ordered TiIBr₀.₅Cl₀.₅ (Pmn2₁)
functional: r2SCAN+U+rVV10
electron mass within layers: 7.2 m_e
electron density of states mass: 11 m_e
effective density of conduction states at 300 K: 8.9e+20 per cm³
distance to the next conduction band of its spin: 0.00 eV
hole mass: 13 m_e
hole mass within layers: 9.4 m_e

Sc₁₂Co₅Al (Immm)
functional: r2SCAN
largest spin moment within a sphere: 1.20 μB

TaZn₅ (Cmmm)
functional: r2SCAN
remark: metallic, and in good metals electrons carry most of the heat
bulk over shear modulus: 1.95
longitudinal sound speed: 4.63 km/s
transverse sound speed: 2.56 km/s
mean sound speed: 2.85 km/s
Debye temperature: 347 K
minimum lattice thermal conductivity: 0.91 W/(m K)

Suzuki-type Na₆MnCl₈
functional: r2SCAN+SOC
magnetic anisotropy constant: -0.0059 MJ/m³
magnetic anisotropy energy: -0.013 meV per magnetic atom

NiNbO₄ (C2/m)
functional: r2SCAN+U
site moments (Ni): 1.12 μB

Ni₄ZnSi (C2/m)
functional: r2SCAN
electrons per atom (filled shells, Ni 3d): 9.0
band centre from the Fermi level (filled shells, Ni 3d): -1.96 eV
electrons per atom (filled shells, Zn 3d): 10
band centre from the Fermi level (filled shells, Zn 3d): -7.47 eV
electrons per atom (filled shells, Si 3p): 3.1
band centre from the Fermi level (filled shells, Si 3p): -5.31 eV

CrO(PO₄) (P4/n)
functional: r2SCAN+U+rVV10
electron density of states mass: 3.6 m_e
effective density of conduction states at 300 K: 1.7e+20 per cm³
distance to the next conduction band of its spin: 0.00 eV
distance to the conduction bottom of the other spin: 0.85 eV
hole mass: 6.9 m_e
hole density of states mass: 16 m_e

SrY₄Rh₅ (P4/mmm)
functional: r2SCAN
permittivity at 633 nm (ε1): -4.0
permittivity at 633 nm (ε2): 10

Co₂Ni (Cmcm)
functional: r2SCAN
remark: metallic, and in good metals electrons carry most of the heat
electronic thermal conductivity by Wiedemann Franz at 300 K (PBEsol): 290 W/(m K)
bulk over shear modulus: 2.18
longitudinal sound speed: 6.29 km/s
transverse sound speed: 3.36 km/s
mean sound speed: 3.75 km/s
Debye temperature: 508 K
minimum lattice thermal conductivity: 1.5 W/(m K)

SrNiGa₆ (P4/mmm)
functional: r2SCAN
reflectance (450 nm): 57 %
reflectance (550 nm): 53 %
reflectance (633 nm): 55 %
reflectance (650 nm): 55 %

Bi₂Co₂O₇ (Fd-3m)
functional: r2SCAN+U
net magnetic moment: 0.18 μB per atom

La₃CoGa₅ (P-62m)
functional: r2SCAN
plasma frequency: 2.20 eV
rms Fermi velocity: 2.46 ×10⁵ m/s
resistivity times mean free path: 27.7 ×10⁻¹⁶ Ω m²
lowest plasma frequency: 1.78 eV
highest plasma frequency: 2.38 eV
resistivity times mean free path along best axis: 23.2 ×10⁻¹⁶ Ω m²